Simulation summary

Calculations on a film of Al(001) on MgTiO₃(10−14) (ilmenite structure) with r2SCAN+rVV10 with HSE06 band edges yield an electron barrier of 0.77 eV. With r2SCAN with HSE06 band edges, we obtain for WSi2 on GaAs(001) (remark: this method failed a lab check: a barrier's change between two contacts on one III–V crystal; this method failed a lab check: a barrier's change between two nitrides or other such compounds on Si or Ge) an electron barrier of 0.64 eV and a hole barrier of 0.59 eV. Experimentally, WSi2 on GaAs has a Schottky barrier for electrons of 0.7 eV (sputtered WSi2 under Ti-Pt-Au, ideality factor 1.4). With r2SCAN+rVV10 with HSE06 band edges, we obtain for H-phase Ti₂AlN(0001) deposited on palmierite-type Ba₃V₂O₈(0001) (remark: this method failed a lab check: a barrier's change between two metals on one substrate) an electron barrier of 0.47 eV and a hole barrier of 4.87 eV. Calculations on tetragonal ZrS(001) deposited on tetragonal NdOBr(001) with r2SCAN+rVV10 with HSE06 band edges (remark: this method failed a lab check: a barrier's change between two metals on one substrate; 4f levels left out) yield an electron barrier of 1.10 eV and a hole barrier of 4.40 eV. With r2SCAN with HSE06 band edges, we obtain for a TaSi₂ contact on Si(100), with Sc segregation (remark: this method failed its lab check) an electron barrier of 0.56 eV and a hole barrier of 0.56 eV. Calculations on cubic TiC(100) deposited on cubic CoO(100) with r2SCAN+rVV10 with HSE06 band edges (remark: this method failed a lab check: a barrier's change between two metals on one substrate) yield an electron barrier of 2.02 eV and a hole barrier of 1.60 eV. With r2SCAN with HSE06 band edges, we obtain for a BaGe contact on Si(111) an electron barrier of 0.69 eV and a hole barrier of 0.43 eV. Calculations on pyrite-type PdSb₂(111) deposited on rhombohedral FeBO₃(0001) with r2SCAN+rVV10 with HSE06 band edges (remark: this method failed a lab check: a barrier's change between two metals on one substrate) yield an electron barrier of 0.99 eV and a hole barrier of 2.75 eV.